[HSE06 on r²SCAN geometries] InGaZnO4 in the amorphous state, O atom (bonded to 2 In and 1 Ga at 1.80 to 2.13 Å), defect-free, melt-quenched sample 5 (remark: such values missed their lab check; a learned potential made the glass; the sign means little, as η is near 1): ¹⁷O NMR quadrupolar coupling parameter C_Q = 4.69 MHz